Task: estimate the scalar-relativistic PBE0 result for a free pair of neutral fluorine and iron atoms (most stable electronic state found, E = 0 for the dissociated atoms) (remark: not checked against measurements).
Answer: interaction energy (0.9 Å apart) 48.28 eV, interaction energy (1 Å apart) 28.25 eV, interaction energy (1.1 Å apart) 14.84 eV, interaction energy (1.2 Å apart) 6.325 eV, interaction energy (1.3 Å apart) 1.228 eV and interaction energy (1.4 Å apart) -1.727 eV

Task: estimate the RPBE result for an N-Ga3 dangling bond near the polar Al0.25Ga0.75N/Si3N4 interfaces (0.9 Å into the Al0.25Ga0.75N from interface 2, the N face, (000-1), of Al0.25Ga0.75N against Si3N4, total charge 0, reaction: N• + H2 → N-H + H) (remark: one path at one site in one model; the released atom ends up bonded, not free; the start is hardly a minimum; no saddle lies above both ends; not checked against measurements).
Answer: forward barrier 0.00 eV

Q: What does DFT-LDA give for a perovskite cell of 4 SrTiO3 units with 3 of its strontium atoms replaced by barium (lowest arrangement found, (001) film clamped to the lattice of SrMoO3, space group Pm, pseudocubic axes a ≤ b) (remark: not checked against measurements; for one orientation of the dopants)?
A: The lattice constant a is 3.919 Å, the lattice constant b is 3.919 Å, the lattice constant c is 3.930 Å, the volume per formula unit is 60.37 Å³, the mean bond angle at the anions that join octahedra is 175.0 degrees and the largest deviation of a cell angle from 90° is 0.1 degrees.

Q: What does rev-vdW-DF2//r2SCAN+rVV10 give for 1,3-butadiene adsorbed on α-cristobalite SiO2(101) with 4.9 single silanols per nm² (intact molecule, surface coverage 0.61 nm^-2) (remark: the same calculation in r2SCAN+rVV10 missed its lab check)?
A: The adsorption energy (negative if bound) is -0.42 eV.

Q: What does r2SCAN+rVV10 give for layered hexagonal (held flat) Al0.67Sc0.33N with Y on 8.33% of the cation sites (clamped to the wurtzite phase's (0001) plane at -1% biaxial strain, one quasi-random Al28Sc16Y4N48 cell) (remark: not checked against measurements)?
A: The energy relative to the wurtzite film is 288.3 meV per formula unit.

Task: estimate the r2SCAN+rVV10 result for a Br atom (bonded to Zr of the surface) of reacted HBr (split into Br (on Zr) and H (on O)) on bare, unpassivated (-111) surface of the monoclinic polymorph of ZrO2 (adsorbate coverage of 0.75 per nm²) (remark: other products may be lower).
Answer: bond length Br-Zr (to the surface) 2.76 Å and height above the adsorbate-free surface's top heavy atom 1.1 Å

Task: estimate the r2SCAN on r2SCAN+rVV10 geometries result for a surface Ru atom (bonded to H and 9 Ru; level with the adsorbate-free surface's top heavy atom; one of 2 alike) beside reacted SiHCl3 (split into Cl2Si (on Ru), H (on Ru) and Cl (on Ru)) on pristine ruthenium (0001) substrate (adsorbate coverage of 0.99 per nm²) (remark: other products may be lower).
Answer: Bader charge of Ru (ground state) 0.03 e and Bader charge of Ru (with the core hole, counting its charge) -0.25 e

Q: What does r2SCAN+rVV10 give for wurtzite-type AlN with indium substituted on 16.7% of the cation sites ((0001) film, equibiaxial strain +3%, one SQS realization, cell contents Al40In8N48)?
A: The mean Bader charge of Al is 2.49 e, the mean Bader charge of In is 1.56 e and the mean Bader charge of N is -2.33 e.